Calculations on GaEt3 adsorbed on Si(100)-(2×1), with one Cl on each dimer atom (molecular adsorbate, areal density 0.85 nm⁻²) with HSE06-D3//r2SCAN+rVV10 (remark: not checked against measurements; at best metastable, as a reacted form is lower in r2SCAN+rVV10) yield a ΔE_ads (negative means binding) of -0.58 eV.

With hybrid DFT (HSE06), we obtain for Ta on W's site beside an adatom of H in free-standing monolayer 2H-WSe2 (remark: the same atoms are lower as another defect; not checked against measurements) a formation energy when neutral (from bcc Ta, H2 gas and bcc W) of -0.18 eV.

With harmonic transition-state theory on r2SCAN+rVV10//rev-vdW-DF2, we obtain for the reaction N2* → 2 N* on Ru(0001) (remark: the same calculation in rev-vdW-DF2 missed its lab check on barriers) a log10 of the forward rate coefficient in s⁻¹ at 200 °C of -2.4, a log10 of the forward rate coefficient in s⁻¹ at 300 °C of 0.1, a log10 of the forward rate coefficient in s⁻¹ at 400 °C of 1.9, a log10 of the reverse rate coefficient in s⁻¹ per surface site at 300 °C, for unit coverages of the reacting species of -15.3 and a log10 of the probability of reaction per surface impingement from the gas at 300 °C of -8.3.

With DFT (r2SCAN), we obtain for an O atom (bonded to 1 In and 3 Zn; 2.71 Å from the defect) at an O vacancy holding two H (charge 0; as two H on metals; the missing O was bonded to 2 In, 1 Ga and 1 Zn; nearest metals Ga at 1.8 Å, In at 2.2 Å, In at 2.3 Å, Zn at 2.3 Å and In at 3.6 Å) in amorphous InGaZnO4 generated with a cooling rate of 270 K/ps (remark: not checked against measurements; a learned potential made the glass; with the core hole its sign may differ) an O 1s binding energy shift without final-state effects, relative to the O average in the defect-free film of 0.78 eV and an initial-state O 1s core-level binding energy shift relative to the same atom in the defect-free structure of 0.51 eV.

Calculations on an O atom (bonded to 4 In; 2.95 Å from the defect) at an O vacancy (charge 0; the missing O was bonded to 3 In; nearest metals In at 1.4 Å, In at 2.1 Å, In at 2.4 Å, In at 3.3 Å and In at 3.3 Å) in amorphous indium zinc oxide with an atomic In:Zn ratio of 2:1 with LAK on r2SCAN geometries (remark: such values missed their lab check; a learned potential made the glass) yield a ¹⁷O quadrupolar coupling constant C_Q of -2.13 MHz.

With DFT (r2SCAN), we obtain for a Zn atom (neighbours O at 1.89, 1.93, 1.94 and 2.02 Å; nearest metal Ga at 2.95 Å; 3.18 Å from the defect) at an O vacancy (charge +1; the missing O was bonded to 2 Ga and 1 Zn; nearest metals Ga at 1.4 Å, Ga at 1.7 Å, Zn at 2.6 Å, Zn at 3.1 Å and Zn at 3.2 Å) in amorphous gallium zinc oxide with an atomic Ga:Zn ratio of 1:5 (remark: a learned potential made the glass; the structure isn't a minimum in HSE06; this form is never the stable one in HSE06) a s-like net spin within the atom's PAW radius of -0.001 electrons, a p-projected spin density integrated over the atomic PAW sphere of -0.001 electrons and an atomic d spin population ρd within the PAW radius of 0.001 electrons.

Calculations on [Zr(C2H4NO2)2(OH)2(H2O)](aq) (capped octahedral, singlet, ligand bound by 2 amine N and 2 carboxyl O; ligand, in any protonation state: glycinate) with ωB97M-V/SMD//B3LYP-D4 with no outer waters yield a zirconium–water Wiberg bond order (WBO) of 0.29.

Calculations on the gas-phase dissociative electron attachment e⁻ + CuF(OH) → Cu(OH) + F⁻ with r2SCAN-D4//ωB97X-D3(BJ) (remark: not checked against measurements; the double hybrid and the other functionals disagree) yield a thermochemical reaction threshold ΔE(0 K) of 1.06 eV.

With RPBE//rev-vdW-DF2, we obtain for the reaction Pt(CH3)3(Cp)* → Pt(cyclo[CCHCHCHCH])(CH3)3* + H* on Si-terminated PtSi(011) (axes b < a < c) (remark: this method puts whole depositions too far uphill) a reaction energy at infinite separation of the adsorbed species of -0.95 eV.

With rev-vdW-DF2//r2SCAN+rVV10, we obtain for BCl3 adsorbed on amorphous Si3N4, surface groups: 4.3 NH2/nm² + 4.3 NH/nm² (1.16 nm² supercell) (remark: not checked against measurements; includes a surface proton's move; one patch of a glass that a learned potential made; the slab has a lower form) a ΔE_ads for the molecularly adsorbed state (negative = stable) of -1.74 eV.

Calculations on an O atom (in C9H21O3Ti; bonded to C and Ti; accepting an H bond from O; one of 3 alike) of the adsorbed product of the step O-H* + Ti(OiPr)4 → O-Ti(OiPr)3* + iPrOH on hydroxylated α-Al2O3(0001), with 15.3 bridging OH per nm² (coverage 0.73 per nm²) with r2SCAN+rVV10 (remark: the product may have lower forms) yield an oxygen–carbon bond length of 1.41 angstrom, an oxygen–titanium bond length of 1.87 angstrom, a H-to-acceptor distance in the hydrogen bond received from oxygen of 1.72 angstrom and a Δz above the uppermost heavy atom of the adsorbate-free surface of 2.2 angstrom.

Calculations on AlN(0001) (initially 0.75 ML NH2 + 0.25 ML NH3 filling the Al top sites) with 9.0 Cl atoms per nm² in place of NH2 (1.00 nm² surface cell) with HSE06//r2SCAN+rVV10 (remark: the polar slab has an unscreened field) yield a shift of the vacuum level from the unmodified surface, relative to the potential deep in the slab of 2.23 eV.

Calculations on Cl⁻ formation from gaseous AsClBr by electron-induced ion-pair dissociation, leaving AsBr⁺ with r2SCAN-D4//ωB97X-D3(BJ) (remark: not checked against measurements) yield a thermochemical reaction threshold ΔE(0 K) of 8.46 eV.

Calculations on the surface reaction SiFN(CH3)2(a) → N(CH3)2(a) + SiF(a) on Si-terminated MnP-structured RhSi(011) (axes b < a < c) with r2SCAN+rVV10//rev-vdW-DF2 (remark: not checked against measurements) yield a reaction energy at infinite separation of the adsorbed species of 0.74 eV.

With r2SCAN+rVV10 on rescaled rev-vdW-DF2 geometries, we obtain for the As_Si defect 0.3 Å beneath the Ni/Si-terminated (111) surface of NiSi (axis convention b < a < c) (remark: the same calculation in rev-vdW-DF2 missed its lab check on pure metals) a reaction energy of As-for-Si substitution by AsH3 gas, with 3/2 H2(g) and solid Si as by-products of -0.97 eV and an impurity segregation energy, E(this site) − E(same site type 4.9 Å deep) of -1.02 eV.

Calculations on the dissociative (e,2e) ionization of gas-phase Zn(NH2)2 to NH2⁺ and neutral Zn(NH2) with PBE0-D3(BJ)//ωB97X-D3(BJ) (remark: not checked against measurements) yield a thermochemical reaction threshold ΔE(0 K) of 14.59 eV.

With r2SCAN+rVV10, we obtain for bulk fcc Cu (at zero stress) (remark: not checked against measurements) a lattice constant a of 3.569 Å.

Calculations on the silicon–potassium neutral-atom pair in isolation (lowest state found, impact parameter b = 0, vs. Ecm) with scalar-relativistic r2SCAN (remark: not checked against measurements) yield a closest-approach distance at 1000 eV of 0.4305 angstrom and a closest-approach distance at 3000 eV of 0.2675 angstrom.

With DFT (r2SCAN), we obtain for a substitutional niobium impurity next to a single vacancy (Nb_Ir–Vac_Ir) in fcc Ir in Fm-3m, #225 (in the lowest-energy configuration along its migration path) (remark: a rival form or path lies close; the same calculation in PBEsol missed its lab check) a V_rel of -2.5 Å^3.

With transition-state theory on rev-vdW-DF2//r2SCAN+rVV10, we obtain for the reaction HfCp2Cl2 → Hf(C5H5)2Cl* + Cl* (HfCp2Cl2 = dichlorobis(cyclopentadienyl)hafnium) on amorphous WO3 surface bearing 4.1 OH groups per square nanometer, a model of the native oxide on W metal (1.46 nm² surface unit cell, gas-phase pressure of 10 Pa) (remark: this method missed its lab check on sticking probabilities; a lower path may exist; one patch of a glass that a learned potential made; the product can fall back, so it assumes a further step that takes 1 s; with estimated vibrations) a log10 of the net rate per site in s⁻¹ at 150 °C, ignoring competing reactions of -5.2, a log10 of the net rate per site in s⁻¹ at 250 °C, ignoring competing reactions of -7.1, a log10 of the net rate per site in s⁻¹ at 350 °C, ignoring competing reactions of -8.4 and a log10 of the net rate per site in s⁻¹ at 450 °C, ignoring competing reactions of -9.4.

With r2SCAN+rVV10//rev-vdW-DF2, we obtain for O2/Co(0001) (remark: the same calculation in rev-vdW-DF2 missed its lab check on binding energies; its magnetic state may differ from rev-vdW-DF2's; some starts fell apart, so it may be short-lived) a harmonic Gibbs free energy of adsorption at 10 Pa and 200 °C of 0.29 eV, a harmonic Gibbs free energy of adsorption at 10 Pa and 300 °C of 0.52 eV and a harmonic Gibbs free energy of adsorption at 10 Pa and 400 °C of 0.75 eV.

With PBE0-D3(BJ) on r2SCAN+rVV10 geometries, we obtain for one H2 molecule in Si42C10O64 model of amorphous silicon oxycarbide containing 9 at.% carbon and no hydrogen (at one cell's lowest site, centred 3 Å from the nearest atom of the undisturbed glass, closest contacts H to O 2.71 Å and H to O 2.80 Å) (remark: not checked against measurements; the glass is a bond-switching model) a solution energy E_sol (gas-phase reference, negative = bound) of -0.16 eV.

Calculations on an O atom (neighbours Ga at 1.88 Å (which has 5 O), In at 2.15 Å (5 O), In at 2.16 Å (5 O), In at 2.33 Å (7 O)) in amorphous In-Ga oxide (In:Ga = 1:1) (defect-free, quenched sample 1, 1 eV broadening, energy scale calibrated to ZnO's measured peak) with LAK with a full core hole on r2SCAN geometries (remark: not checked against measurements; a learned potential made the glass) yield an absolute height of the 1st of 3 peaks in the oxygen K-edge absorption spectrum of 1.07 Mb, a σ_abs at O K-edge peak 2 of 3 of 0.75 Mb and an O K-edge XAS peak height (absolute cross section, 3rd of 3 peaks) of 0.56 Mb.

With hybrid DFT (HSE06), we obtain for a silicon vacancy defect (Vac_Si) in zinc blende Si0.5Ge0.5 in F-43m, #216 (an ordered alloy, charge +1, spin 1/2, about C3v symmetry, nucleus: Si with 4 Ge at 2.40 to 2.43 Å, 5.95 Å from the atom with the most spin, mean of 3 alike) (remark: sensitive to the k-mesh; the isotropic part lacks core polarization) a ²⁹Si principal hyperfine coupling constant (smallest in magnitude) of -7.36 MHz, a ²⁹Si principal hyperfine coupling constant (intermediate in magnitude) of -7.72 MHz and a ²⁹Si HF tensor principal value Aii (largest in magnitude) of -16.9 MHz.